With HSE06 hybrid DFT, we obtain for a 2D form of WTaSe$_4$ (Pmma) (1 layer) (remark: doubtful: it includes the strain energy of another functional's geometry) a formation energy of -0.76 eV per atom.